r2SCAN gives Pd5Pt5In2 (space group C2/m) a rigidity modulus of 54 GPa and an elastic modulus of 148 GPa. r2SCAN gives In$_6$MoO$_{12}$ (space group R$\bar{3}$) a rigidity modulus of 68 GPa and an elastic modulus of 179 GPa. r2SCAN predicts that ThNF (space group R$\bar{3}$m) has a rigidity modulus of 67 GPa and an elastic modulus of 174 GPa. r2SCAN+U predicts that MnTi$_5$Nb$_{18}$O$_{36}$ (space group P3) has a rigidity modulus of 64 GPa and an elastic modulus of 168 GPa. r2SCAN+rVV10 gives Zr$_5$Ga$_3$ (space group P6$_3$/mcm) a rigidity modulus of 74 GPa and an elastic modulus of 182 GPa. r2SCAN+rVV10 predicts that cubic perovskite BaCeO$_3$ has a rigidity modulus of 57 GPa and an elastic modulus of 149 GPa. r2SCAN+rVV10 predicts that ZnSnSbP (space group Cc) has a rigidity modulus of 34 GPa and an elastic modulus of 87 GPa. r2SCAN gives RbMo3Se3 (space group P63/m) a rigidity modulus of 19 GPa and an elastic modulus of 48 GPa. r2SCAN predicts that L21 ScCu$_2$Al has a rigidity modulus of 57 GPa and an elastic modulus of 147 GPa. r2SCAN+rVV10 gives HfCl (space group R$\bar{3}$m) a rigidity modulus of 20 GPa and an elastic modulus of 53 GPa. r2SCAN+U predicts that Ba$_5$Co$_5$O$_{14}$ (space group C2) has a rigidity modulus of 55 GPa and an elastic modulus of 140 GPa. r2SCAN+rVV10 gives Sc$_3$Sb$_2$S (space group P$\bar{3}$m1) a rigidity modulus of 50 GPa and an elastic modulus of 124 GPa. r2SCAN+rVV10 gives Ag$_2$S (space group Cmcm) a rigidity modulus of 10 GPa and an elastic modulus of 29 GPa. r2SCAN+U predicts that Ca$_4$CoO$_6$ (space group R$\bar{3}$c) has a rigidity modulus of 70 GPa and an elastic modulus of 176 GPa. r2SCAN gives BaSeF (space group C2/m) a rigidity modulus of 22 GPa and an elastic modulus of 56 GPa. r2SCAN predicts that Ca5Au3 (space group I4/mcm) has a rigidity modulus of 16 GPa and an elastic modulus of 42 GPa.